Simulation summary

With PET-MAD-S 1.6 (machine-learned potential), we obtain for As1 In6 P5 in Cm a lowest optical-branch frequency at the BZ center (negative for an imaginary mode) of 51.96 cm^-1. With SevenNet-l3i5 (machine-learned potential), we obtain for Ni3 Pd2 in C2/m a lowest optical-branch frequency at the BZ center (negative for an imaginary mode) of 104.8 cm^-1. With PET-MAD-S 1.6 (machine-learned potential), we obtain for Zn5S4Se in R3m a lowest optical-branch frequency at the BZ center (negative for an imaginary mode) of 44.63 cm^-1. With PET-OMAD-S+D3(BJ) (machine-learned potential), we obtain for Ga3 Se1 Te2 in C2/m a lowest optical-branch frequency at the BZ center (negative for an imaginary mode) of 38.43 cm^-1.